First-principles data

amorphous sp²-BN, one Kr atom, in one cell's bottleneck window, ringed by 6 boron and 6 nitrogen atoms, centered 1.77 Å from the nearest atom of the unperturbed matrix, closest approach 2.45 Å between krypton and boron by rev-vdW-DF2 on r²SCAN+rVV10 geometries (remark: not checked against measurements; the glass is a bond-switching model) -> Ea for permeation (highest transition state on the easiest route through the glass vs. the free gas) 5.69 eV, migration energy Em (deepest site to the peak of the lowest-barrier path across the glass) 6.09 eV